Computed values

the aqueous cleavage of the Ge-Si bond of Ge(SiH3)3-SiH3 (a cluster model of SiGe) by HF2⁻ (3 further explicit waters, etchant at 1 mol/L, direct path with no adduct) was studied in ωB97M-V/SMD//B3LYP-D4 (remark: this method missed its lab check), where its Gibbs energy of the reactant complex relative to the separated reactants (25 °C) equals 30.5 kJ/mol, its Gibbs energy of the transition state relative to the separated reactants (Si-F forms, Ge-F forms, Ge-Si breaks and H transfer, 25 °C) equals 177.6 kJ/mol and its Gibbs energy of the product complex relative to the separated reactants (25 °C) equals 34.3 kJ/mol. Within DLPNO-CCSD(T)/CBS//B3LYP-D4 plus ωB97M-V/SMD solvation, Ge-Si bond breaking by OH⁻(aq) in SiGe modeled as a Ge(SiH3)(OH)2-SiH3 cluster (associative pathway, 3 additional explicit waters, etchant concentration 1 mol/L) (remark: this method missed its lab check) is found to have a Gibbs energy of the reactant complex relative to the separated reactants (25 °C) of 9.7 kJ/mol, a Gibbs energy of the first transition state relative to the separated reactants (Ge-O forms and H transfer, 25 °C) of 42.9 kJ/mol, a Gibbs energy of the first intermediate relative to the separated reactants (adduct, 25 °C) of 35.4 kJ/mol, a Gibbs energy of the second transition state relative to the separated reactants (Ge-Si breaks, 25 °C) of 78.4 kJ/mol, a Gibbs energy of the second intermediate relative to the separated reactants (with the bond broken and a new group on the center, 25 °C) of 72.7 kJ/mol and a Gibbs energy of the third transition state relative to the separated reactants (H transfer, 25 °C) of 81.8 kJ/mol. aqueous-phase Si–Si bond scission by water (aided by NH3) in the Si(SiH3)2(OH)-SiH3 cluster model of Si (associative pathway, 3 additional explicit waters, etchant concentration 1 mol/L) was studied in ωB97M-V/SMD//B3LYP-D4 (remark: this method missed its lab check), where its Gibbs energy of the reactant complex relative to the separated reactants (25 °C) equals 20.5 kJ/mol, its Gibbs energy of the first transition state relative to the separated reactants (Si-O forms and H transfer, 25 °C) equals 64.3 kJ/mol, its Gibbs energy of the first intermediate relative to the separated reactants (adduct, 25 °C) equals 51.3 kJ/mol, its Gibbs energy of the second intermediate relative to the separated reactants (with the bond broken and a new group on the center, 25 °C) equals 39.0 kJ/mol, its Gibbs energy of the third transition state relative to the separated reactants (H transfer, 25 °C) equals 41.2 kJ/mol and its Gibbs energy of the product complex relative to the separated reactants (25 °C) equals -69.5 kJ/mol. the aqueous cleavage of the Si-O bond of Si(OH)F2-OH by H3PO4 (3 further explicit waters, etchant at 1 mol/L, associative path) was studied in PBE0-D3(BJ)/SMD//B3LYP-D4 (remark: this method missed its lab check), where its Gibbs energy of the reactant complex relative to the separated reactants (25 °C) equals 10.0 kJ/mol, its Gibbs energy of the first transition state relative to the separated reactants (Si-O forms, 25 °C) equals 34.5 kJ/mol, its Gibbs energy of the first intermediate relative to the separated reactants (adduct, 25 °C) equals 17.2 kJ/mol, its Gibbs energy of the second intermediate relative to the separated reactants (adduct, 25 °C) equals 28.9 kJ/mol, its Gibbs energy of the third intermediate relative to the separated reactants (adduct, 25 °C) equals 30.1 kJ/mol and its Gibbs energy of the third transition state relative to the separated reactants (Si-O breaks, 25 °C) equals 32.6 kJ/mol. Within r2SCAN-D4/SMD//B3LYP-D4, the aqueous cleavage of the Si-N bond of Si(NH2)2(OH)-NHSiH3 (a cluster model of silicon nitride) by F⁻ (3 further explicit waters, etchant at 1 mol/L, associative path) (remark: this method missed its lab check) is found to have a Gibbs energy of the reactant complex relative to the separated reactants (25 °C) of 16.3 kJ/mol, a Gibbs energy of the first transition state relative to the separated reactants (Si-F forms, 25 °C) of 45.7 kJ/mol, a Gibbs energy of the first intermediate relative to the separated reactants (adduct, 25 °C) of 27.6 kJ/mol, a Gibbs energy of the second transition state relative to the separated reactants (H transfer, 25 °C) of 54.9 kJ/mol, a Gibbs energy of the second intermediate relative to the separated reactants (adduct, 25 °C) of 53.1 kJ/mol and a Gibbs energy of the third transition state relative to the separated reactants (Si-N breaks and H transfer, 25 °C) of 57.9 kJ/mol. the aqueous-phase hydrolysis of the Ge-Sn linkage by water in the GeH2(OH)-SnH3 cluster representing GeSn (neat H₂O, direct path not via an adduct, 3 added explicit H₂O) was studied in ωB97M-V/C-PCM//B3LYP-D4 (remark: this method missed its lab check), where its Gibbs energy of the reactant complex relative to the separated reactants (25 °C) equals 18.6 kJ/mol, its Gibbs energy of the first transition state relative to the separated reactants (Ge-O forms and Ge-Sn breaks, 25 °C) equals 123.9 kJ/mol, its Gibbs energy of the intermediate relative to the separated reactants (with the bond broken and a new group on the center, 25 °C) equals 123.6 kJ/mol, its Gibbs energy of the second transition state relative to the separated reactants (H transfer, 25 °C) equals 122.3 kJ/mol and its Gibbs energy of the product complex relative to the separated reactants (25 °C) equals 29.3 kJ/mol. the aqueous-phase reaction of Si(OH)3-OH with HF and H3O⁺ that breaks the Si–O bond (reactants plus 3 explicit H2O, preformed etchant complex conc. 1 M, associative mechanism) was studied in PBE0-D3(BJ)/SMD//B3LYP-D4 (remark: this method missed its lab check), where its Gibbs energy of the reactant complex relative to the separated reactants (25 °C) equals 19.4 kJ/mol, its Gibbs energy of the first transition state relative to the separated reactants (Si-F forms and 3 H transfers, 25 °C) equals 61.9 kJ/mol, its Gibbs energy of the intermediate relative to the separated reactants (adduct, 25 °C) equals 20.0 kJ/mol, its Gibbs energy of the second transition state relative to the separated reactants (Si-O breaks, 25 °C) equals 29.1 kJ/mol and its Gibbs energy of the product complex relative to the separated reactants (25 °C) equals -5.3 kJ/mol. the neutral hydrolysis of the Si-O bond in the silicon oxynitride cluster model Si(NH2)3-OSiH3 in water (extra explicit H2O: 3, medium: pure water, mechanism: associative) was studied in DLPNO-CCSD(T)/CBS//B3LYP-D4 plus ωB97M-V/SMD solvation (remark: this method missed its lab check), where its Gibbs energy of the reactant complex relative to the separated reactants (25 °C) equals 14.8 kJ/mol, its Gibbs energy of the first transition state relative to the separated reactants (Si-O forms and H transfer, 25 °C) equals 79.8 kJ/mol, its Gibbs energy of the first intermediate relative to the separated reactants (adduct, 25 °C) equals 78.9 kJ/mol, its Gibbs energy of the second intermediate relative to the separated reactants (adduct, 25 °C) equals -6.2 kJ/mol, its Gibbs energy of the third transition state relative to the separated reactants (H transfer, 25 °C) equals 21.2 kJ/mol and its Gibbs energy of the third intermediate relative to the separated reactants (adduct, 25 °C) equals 1.9 kJ/mol. Within LC-ωPBE-D3(BJ)/SMD//B3LYP-D4, the aqueous cleavage of the Si-O bond of Si(OH)2-O in the ring Si(OH)2O(SiH2O)4 (a cluster model of SiO2) by HF with H3O⁺ (reactants plus 3 explicit H2O, preformed etchant complex conc. 1 M, associative mechanism) (remark: this method missed its lab check) is found to have a Gibbs energy of the reactant complex relative to the separated reactants (25 °C) of 23.2 kJ/mol, a Gibbs energy of the first transition state relative to the separated reactants (Si-F forms and H transfer, 25 °C) of 66.0 kJ/mol, a Gibbs energy of the first intermediate relative to the separated reactants (adduct, 25 °C) of 42.8 kJ/mol, a Gibbs energy of the second transition state relative to the separated reactants (H transfer, 25 °C) of 46.6 kJ/mol, a Gibbs energy of the second intermediate relative to the separated reactants (adduct, 25 °C) of 25.0 kJ/mol and a Gibbs energy of the third transition state relative to the separated reactants (2 H transfers, 25 °C) of 35.7 kJ/mol. Within ωB97M-V/C-PCM//B3LYP-D4, the aqueous Si-Si bond oxidation reaction Si(SiH3)2(OH)-SiH3 + H2O2 (cluster model of silicon) (1 further explicit water, etchant at 1 mol/L, multistep oxidation) (remark: this method missed its lab check) is found to have a Gibbs energy of the reactant complex relative to the separated reactants (25 °C) of 29.2 kJ/mol, a Gibbs energy of the first transition state relative to the separated reactants (Si-O forms and 2 H transfers, 25 °C) of 120.9 kJ/mol, a Gibbs energy of the intermediate relative to the separated reactants (adduct, 25 °C) of 100.8 kJ/mol, a Gibbs energy of the second transition state relative to the separated reactants (Si-O forms, Si-Si breaks, O-O breaks and 2 H transfers, 25 °C) of 126.2 kJ/mol and a Gibbs energy of the product complex relative to the separated reactants (25 °C) of -502.2 kJ/mol. Within LC-ωPBE-D3(BJ)/SMD//B3LYP-D4, the aqueous cleavage of the Si-P bond of SiH2(OH)-PH2 (a cluster model of phosphorus-doped silicon) by OH⁻ (associative pathway, 3 additional explicit waters, etchant concentration 1 mol/L) (remark: this method missed its lab check) is found to have a Gibbs energy of the reactant complex relative to the separated reactants (25 °C) of -6.8 kJ/mol, a Gibbs energy of the first transition state relative to the separated reactants (Si-O forms, 25 °C) of 50.2 kJ/mol, a Gibbs energy of the first intermediate relative to the separated reactants (adduct, 25 °C) of 11.2 kJ/mol, a Gibbs energy of the second transition state relative to the separated reactants (Si-P breaks, 25 °C) of 20.0 kJ/mol, a Gibbs energy of the second intermediate relative to the separated reactants (with the bond broken and a new group on the center, 25 °C) of -14.1 kJ/mol and a Gibbs energy of the third transition state relative to the separated reactants (H transfer, 25 °C) of -6.8 kJ/mol. HF-induced Si–H bond breaking in the SiGe model cluster Si(GeH3)(OH)2–H in water (associative pathway, 3 additional explicit waters, etchant concentration 1 mol/L) was studied in DLPNO-CCSD(T)/CBS//B3LYP-D4 plus ωB97M-V/SMD solvation (remark: this method missed its lab check), where its Gibbs energy of the reactant complex relative to the separated reactants (25 °C) equals 22.8 kJ/mol, its Gibbs energy of the first transition state relative to the separated reactants (Si-F forms and 2 H transfers, 25 °C) equals 64.0 kJ/mol, its Gibbs energy of the intermediate relative to the separated reactants (adduct, 25 °C) equals 56.4 kJ/mol, its Gibbs energy of the second transition state relative to the separated reactants (Si-H breaks and H transfer, 25 °C) equals 75.8 kJ/mol and its Gibbs energy of the product complex relative to the separated reactants (25 °C) equals -93.2 kJ/mol. Within ωB97M-V/C-PCM//B3LYP-D4, the aqueous cleavage of the Si-N bond of Si(OH)3-NHSiH3 (a cluster model of silicon nitride) by water (helped by NH4⁺) (associative pathway, 3 additional explicit waters, etchant concentration 1 mol/L) (remark: this method missed its lab check) is found to have a Gibbs energy of the reactant complex relative to the separated reactants (25 °C) of 20.6 kJ/mol, a Gibbs energy of the first transition state relative to the separated reactants (Si-O forms and H transfer, 25 °C) of 74.7 kJ/mol, a Gibbs energy of the first intermediate relative to the separated reactants (adduct, 25 °C) of 67.4 kJ/mol, a Gibbs energy of the second transition state relative to the separated reactants (2 H transfers, 25 °C) of 68.1 kJ/mol, a Gibbs energy of the second intermediate relative to the separated reactants (adduct, 25 °C) of 30.1 kJ/mol and a Gibbs energy of the third transition state relative to the separated reactants (Si-N breaks, 25 °C) of 35.3 kJ/mol. Within ωB97M-V/C-PCM//B3LYP-D4, the aqueous cleavage of the Si-N bond of Si(NH2)2(OH)-NHSiH3 (a cluster model of silicon nitride) by water (helped by H2PO4⁻) (3 further explicit waters, etchant at 1 mol/L, associative path) (remark: this method missed its lab check) is found to have a Gibbs energy of the reactant complex relative to the separated reactants (25 °C) of 13.2 kJ/mol, a Gibbs energy of the first transition state relative to the separated reactants (Si-O forms, 25 °C) of 44.5 kJ/mol, a Gibbs energy of the first intermediate relative to the separated reactants (adduct, 25 °C) of -23.7 kJ/mol, a Gibbs energy of the second transition state relative to the separated reactants (2 H transfers, 25 °C) of 14.5 kJ/mol, a Gibbs energy of the second intermediate relative to the separated reactants (adduct, 25 °C) of -20.8 kJ/mol and a Gibbs energy of the third transition state relative to the separated reactants (Si-O forms, 25 °C) of 24.7 kJ/mol. Within LC-ωPBE-D3(BJ)/SMD//B3LYP-D4, oxidative attack by aqueous peroxyacetic acid on the Ge–H bond of the Ge model cluster GeH2(GeH3)-H (one-step oxidation pathway at c_etchant = 1 M, model with 3 additional explicit H₂O) (remark: this method missed its lab check) is found to have a Gibbs energy of the reactant complex relative to the separated reactants (25 °C) of 20.8 kJ/mol, a Gibbs energy of the transition state relative to the separated reactants (Ge-O forms, H-O forms, Ge-H breaks, O-O breaks and 2 H transfers, 25 °C) of 149.3 kJ/mol and a Gibbs energy of the product complex relative to the separated reactants (25 °C) of -342.2 kJ/mol. the aqueous cleavage of the Si-O bond of SiH2(OH)-OSiH3 (a cluster model of hydrogen silsesquioxane) by F⁻ (3 further explicit waters, etchant at 1 mol/L, associative path) was studied in ωB97M-V/SMD//B3LYP-D4 (remark: this method missed its lab check), where its Gibbs energy of the reactant complex relative to the separated reactants (25 °C) equals 24.7 kJ/mol, its Gibbs energy of the first transition state relative to the separated reactants (Si-F forms, 25 °C) equals 44.4 kJ/mol, its Gibbs energy of the intermediate relative to the separated reactants (adduct, 25 °C) equals 21.6 kJ/mol and its Gibbs energy of the product complex relative to the separated reactants (25 °C) equals 37.6 kJ/mol. the aqueous cleavage of the Si-O bond of Si(OH)3-OAl(OH)2(H2O) (a cluster model of a silicate of Al) by water (helped by H3PO4) (3 further explicit waters, etchant at 1 mol/L, associative path) was studied in LC-ωPBE-D3(BJ)/SMD//B3LYP-D4 (remark: this method missed its lab check; includes the metal's uptake of water; the metal may hold too few waters; forms with a further bridge, which can be much lower, were left out), where its Gibbs energy of the reactant complex relative to the separated reactants (25 °C) equals -20.7 kJ/mol, its Gibbs energy of the first transition state relative to the separated reactants (Si-O forms, 25 °C) equals 43.0 kJ/mol, its Gibbs energy of the first intermediate relative to the separated reactants (adduct, 25 °C) equals 39.9 kJ/mol, its Gibbs energy of the second intermediate relative to the separated reactants (adduct, 25 °C) equals 48.1 kJ/mol, its Gibbs energy of the third transition state relative to the separated reactants (H transfer, 25 °C) equals 48.5 kJ/mol and its Gibbs energy of the third intermediate relative to the separated reactants (adduct, 25 °C) equals 49.3 kJ/mol. the aqueous reaction Si(NH2)(OH)2-OSiH3 + H3O⁺ (acid hydrolysis of the Si-O bond, silicon oxynitride cluster model) (associative pathway, 3 additional explicit waters, etchant concentration 1 mol/L) was studied in ωB97M-V/SMD//B3LYP-D4 (remark: this method missed its lab check), where its Gibbs energy of the reactant complex relative to the separated reactants (25 °C) equals -5.0 kJ/mol, its Gibbs energy of the first transition state relative to the separated reactants (Si-O forms, 25 °C) equals 0.6 kJ/mol, its Gibbs energy of the first intermediate relative to the separated reactants (adduct, 25 °C) equals -8.2 kJ/mol, its Gibbs energy of the second intermediate relative to the separated reactants (adduct, 25 °C) equals 6.3 kJ/mol, its Gibbs energy of the third transition state relative to the separated reactants (H transfer, 25 °C) equals 18.9 kJ/mol and its Gibbs energy of the third intermediate relative to the separated reactants (adduct, 25 °C) equals 9.2 kJ/mol. the aqueous cleavage of the Si-O bond of SiF-O at a corner of the cube Si8O12, whose other corners bear H (a cluster model of SiO2) by water (extra explicit H2O: 3, medium: pure water, mechanism: associative) was studied in PBE0-D3(BJ)/SMD//B3LYP-D4 (remark: this method missed its lab check), where its Gibbs energy of the reactant complex relative to the separated reactants (25 °C) equals 23.2 kJ/mol, its Gibbs energy of the first transition state relative to the separated reactants (Si-O forms, 25 °C) equals 54.9 kJ/mol, its Gibbs energy of the first intermediate relative to the separated reactants (adduct, 25 °C) equals 26.7 kJ/mol, its Gibbs energy of the second intermediate relative to the separated reactants (adduct, 25 °C) equals 37.1 kJ/mol, its Gibbs energy of the third transition state relative to the separated reactants (Si-O breaks and H transfer, 25 °C) equals 64.3 kJ/mol and its Gibbs energy of the product complex relative to the separated reactants (25 °C) equals 12.0 kJ/mol. H2SO4-mediated Si–O bond hydrolysis in Si(OH)F2–OSiH3 (SiO2 cluster model) in water (reactants plus 3 explicit H2O, preformed etchant complex conc. 1 M, associative mechanism) was studied in ωB97M-V/SMD//B3LYP-D4 (remark: this method missed its lab check), where its Gibbs energy of the reactant complex relative to the separated reactants (25 °C) equals 13.8 kJ/mol, its Gibbs energy of the first transition state relative to the separated reactants (Si-O forms, 25 °C) equals 51.3 kJ/mol, its Gibbs energy of the first intermediate relative to the separated reactants (adduct, 25 °C) equals 32.7 kJ/mol, its Gibbs energy of the second transition state relative to the separated reactants (2 H transfers, 25 °C) equals 51.3 kJ/mol, its Gibbs energy of the second intermediate relative to the separated reactants (adduct, 25 °C) equals 43.4 kJ/mol and its Gibbs energy of the third transition state relative to the separated reactants (Si-O breaks, 25 °C) equals 45.2 kJ/mol. Within ωB97M-V/SMD//B3LYP-D4, the aqueous cleavage of the Si-Si bond of SiH(NH2)2-SiH3 (a cluster model of silicon-rich nitride) by OH⁻ (associative pathway, 3 additional explicit waters, etchant concentration 1 mol/L) (remark: this method missed its lab check) is found to have a Gibbs energy of the reactant complex relative to the separated reactants (25 °C) of 34.5 kJ/mol, a Gibbs energy of the first transition state relative to the separated reactants (Si-O forms, 25 °C) of 43.9 kJ/mol, a Gibbs energy of the first intermediate relative to the separated reactants (adduct, 25 °C) of 19.7 kJ/mol, a Gibbs energy of the second transition state relative to the separated reactants (Si-Si breaks, 25 °C) of 22.2 kJ/mol, a Gibbs energy of the second intermediate relative to the separated reactants (with the bond broken and a new group on the center, 25 °C) of -14.3 kJ/mol and a Gibbs energy of the third transition state relative to the separated reactants (H transfer, 25 °C) of -2.5 kJ/mol. the breaking of the Ge-H bond by aqueous OH⁻ in germanium modeled as the cluster Ge(GeH3)2F-H (associative pathway, 3 additional explicit waters, etchant concentration 1 mol/L) was studied in PBE0-D3(BJ)/SMD//B3LYP-D4 (remark: this method missed its lab check), where its Gibbs energy of the reactant complex relative to the separated reactants (25 °C) equals 34.0 kJ/mol, its Gibbs energy of the first transition state relative to the separated reactants (Ge-O forms and 2 H transfers, 25 °C) equals 38.2 kJ/mol, its Gibbs energy of the first intermediate relative to the separated reactants (adduct, 25 °C) equals 3.1 kJ/mol, its Gibbs energy of the second intermediate relative to the separated reactants (with the bond broken and a new group on the center, 25 °C) equals 85.2 kJ/mol, its Gibbs energy of the third transition state relative to the separated reactants (H transfer, 25 °C) equals 85.5 kJ/mol and its Gibbs energy of the product complex relative to the separated reactants (25 °C) equals -11.5 kJ/mol. the aqueous cleavage of the Sn-O bond of Sn(OH)3-OSn(OH)3 (a cluster model of SnO2) by OH⁻ (6 further explicit waters, etchant at 1 mol/L, hydrolysis) was studied in LC-ωPBE-D3(BJ)/SMD//B3LYP-D4 (remark: this method missed its lab check; includes the metal's uptake of water; the metal may hold too few waters; forms with a further bridge, which can be much lower, were left out), where its Gibbs energy of the reactant complex relative to the separated reactants (25 °C) equals -156.7 kJ/mol and its Gibbs energy of the product complex relative to the separated reactants (25 °C) equals -124.2 kJ/mol. the cleavage of the Si–H bond in the SiH(SiH3)2–H cluster model of silicon by F⁻ in aqueous solution (associative pathway, 2 additional explicit waters, etchant concentration 1 mol/L) was studied in LC-ωPBE-D3(BJ)/SMD//B3LYP-D4 (remark: this method missed its lab check), where its Gibbs energy of the reactant complex relative to the separated reactants (25 °C) equals 31.5 kJ/mol, its Gibbs energy of the first transition state relative to the separated reactants (Si-F forms, 25 °C) equals 57.5 kJ/mol, its Gibbs energy of the intermediate relative to the separated reactants (adduct, 25 °C) equals 49.5 kJ/mol, its Gibbs energy of the second transition state relative to the separated reactants (Si-H breaks and H transfer, 25 °C) equals 116.8 kJ/mol and its Gibbs energy of the product complex relative to the separated reactants (25 °C) equals -7.4 kJ/mol. Within r2SCAN-D4/SMD//B3LYP-D4, H2SO4-mediated Si–O bond hydrolysis in Si(OH)3–OSi(OH)3 (SiO2 cluster model) in water (reactants plus 3 explicit H2O, preformed etchant complex conc. 1 M, associative mechanism) (remark: this method missed its lab check) is found to have a Gibbs energy of the reactant complex relative to the separated reactants (25 °C) of -3.3 kJ/mol, a Gibbs energy of the first intermediate relative to the separated reactants (adduct, 25 °C) of 50.3 kJ/mol, a Gibbs energy of the second transition state relative to the separated reactants (H transfer, 25 °C) of 65.7 kJ/mol, a Gibbs energy of the second intermediate relative to the separated reactants (adduct, 25 °C) of 68.2 kJ/mol, a Gibbs energy of the third transition state relative to the separated reactants (Si-O breaks and H transfer, 25 °C) of 67.4 kJ/mol and a Gibbs energy of the product complex relative to the separated reactants (25 °C) of 26.6 kJ/mol. Within PBE0-D3(BJ)/SMD//B3LYP-D4, Si–H oxidation in Si(SiH3)3–H (Si model cluster) by ClO⁻(aq) (stepwise oxidation mechanism, 3 additional explicit waters, etchant concentration 1 mol/L) (remark: this method missed its lab check) is found to have a Gibbs energy of the reactant complex relative to the separated reactants (25 °C) of 39.4 kJ/mol, a Gibbs energy of the first transition state relative to the separated reactants (Si-O forms, 25 °C) of 62.9 kJ/mol, a Gibbs energy of the intermediate relative to the separated reactants (adduct, 25 °C) of 53.5 kJ/mol, a Gibbs energy of the second transition state relative to the separated reactants (H-O forms, Si-H breaks and O-Cl breaks, 25 °C) of 78.4 kJ/mol and a Gibbs energy of the product complex relative to the separated reactants (25 °C) of -351.9 kJ/mol. Within r2SCAN-D4/SMD//B3LYP-D4, the cleavage of the Si–O bond by H3PO4 in water for the Si(OSiH3)F2-OSiH3 cluster model of SiO2 (associative pathway, 3 additional explicit waters, etchant concentration 1 mol/L) (remark: this method missed its lab check) is found to have a Gibbs energy of the reactant complex relative to the separated reactants (25 °C) of 21.6 kJ/mol, a Gibbs energy of the first intermediate relative to the separated reactants (adduct, 25 °C) of 33.8 kJ/mol, a Gibbs energy of the second intermediate relative to the separated reactants (adduct, 25 °C) of 49.6 kJ/mol, a Gibbs energy of the third transition state relative to the separated reactants (Si-O breaks, 25 °C) of 54.8 kJ/mol and a Gibbs energy of the product complex relative to the separated reactants (25 °C) of 33.3 kJ/mol. the breaking of the silicon-silicon bond in SiH2(OH)-Si(OH)3 (a molecular model of silicon) by liquid water (extra explicit H2O: 3, medium: pure water, mechanism: associative) was studied in r2SCAN-D4/SMD//B3LYP-D4 (remark: this method missed its lab check), where its Gibbs energy of the reactant complex relative to the separated reactants (25 °C) equals -3.7 kJ/mol, its Gibbs energy of the first transition state relative to the separated reactants (Si-O forms and H transfer, 25 °C) equals 76.7 kJ/mol, its Gibbs energy of the first intermediate relative to the separated reactants (adduct, 25 °C) equals 74.3 kJ/mol, its Gibbs energy of the second transition state relative to the separated reactants (Si-Si breaks, 25 °C) equals 109.9 kJ/mol, its Gibbs energy of the second intermediate relative to the separated reactants (with the bond broken and a new group on the center, 25 °C) equals 79.5 kJ/mol and its Gibbs energy of the third transition state relative to the separated reactants (3 H transfers, 25 °C) equals 67.9 kJ/mol. the aqueous cleavage of the Ge-Si bond of GeH(OH)2-SiH3 (a cluster model of SiGe) by HF2⁻ (3 further explicit waters, etchant at 1 mol/L, direct path with no adduct) was studied in LC-ωPBE-D3(BJ)/SMD//B3LYP-D4 (remark: this method missed its lab check), where its Gibbs energy of the reactant complex relative to the separated reactants (25 °C) equals 22.7 kJ/mol, its Gibbs energy of the first transition state relative to the separated reactants (Ge-F forms, Ge-Si breaks and 2 H transfers, 25 °C) equals 162.6 kJ/mol, its Gibbs energy of the intermediate relative to the separated reactants (with the bond broken and a new group on the center, 25 °C) equals 148.8 kJ/mol, its Gibbs energy of the second transition state relative to the separated reactants (3 H transfers, 25 °C) equals 146.6 kJ/mol and its Gibbs energy of the product complex relative to the separated reactants (25 °C) equals -16.1 kJ/mol. Si–N bond scission by aqueous HF/H3PO4 in the SiN_x model cluster Si(NH2)3-N(SiH3)2 (reactants plus 3 explicit H2O, preformed etchant complex conc. 1 M, associative mechanism) was studied in LC-ωPBE-D3(BJ)/SMD//B3LYP-D4 (remark: this method missed its lab check), where its Gibbs energy of the reactant complex relative to the separated reactants (25 °C) equals -9.6 kJ/mol, its Gibbs energy of the first transition state relative to the separated reactants (Si-F forms, 25 °C) equals 1.1 kJ/mol, its Gibbs energy of the first intermediate relative to the separated reactants (adduct, 25 °C) equals -56.1 kJ/mol, its Gibbs energy of the second intermediate relative to the separated reactants (adduct, 25 °C) equals -76.9 kJ/mol, its Gibbs energy of the third transition state relative to the separated reactants (Si-O forms and 2 H transfers, 25 °C) equals -34.2 kJ/mol and its Gibbs energy of the third intermediate relative to the separated reactants (adduct, 25 °C) equals -142.0 kJ/mol. the aqueous cleavage of the In-O bond of In(OH)2(H2O)-OZn(OH)(H2O)2 (a cluster model of an oxide of In, Ga, Zn or Sn, such as IGZO or ITO) by HF2⁻ (pathway with the entering group first bound to the metal, at 1 M etchant with 3 more explicit waters) was studied in ωB97M-V/SMD//B3LYP-D4 (remark: this method missed its lab check; includes the metal's uptake of water; the metal may hold too few waters; forms with a further bridge, which can be much lower, were left out), where its Gibbs energy of the reactant complex relative to the separated reactants (25 °C) equals -19.2 kJ/mol, its Gibbs energy of the first transition state relative to the separated reactants (In-F forms, 25 °C) equals 0.7 kJ/mol, its Gibbs energy of the first intermediate relative to the separated reactants (with the bond whole and a new group other than water on the metal, 25 °C) equals -36.4 kJ/mol, its Gibbs energy of the second transition state relative to the separated reactants (In-F forms, 25 °C) equals -16.7 kJ/mol, its Gibbs energy of the second intermediate relative to the separated reactants (with the bond whole and a new group other than water on the metal, 25 °C) equals -48.7 kJ/mol and its Gibbs energy of the third transition state relative to the separated reactants (2 H transfers, 25 °C) equals -13.8 kJ/mol. the aqueous cleavage of the Si-N bond of Si(NH2)3-NH2 (a cluster model of silicon nitride) by acetic acid (associative pathway, 3 additional explicit waters, etchant concentration 1 mol/L) was studied in r2SCAN-D4/SMD//B3LYP-D4 (remark: this method missed its lab check), where its Gibbs energy of the reactant complex relative to the separated reactants (25 °C) equals -3.9 kJ/mol, its Gibbs energy of the first transition state relative to the separated reactants (Si-O forms, 25 °C) equals 13.5 kJ/mol, its Gibbs energy of the intermediate relative to the separated reactants (adduct, 25 °C) equals -19.1 kJ/mol, its Gibbs energy of the second transition state relative to the separated reactants (Si-N breaks, 25 °C) equals 3.2 kJ/mol and its Gibbs energy of the product complex relative to the separated reactants (25 °C) equals -69.6 kJ/mol.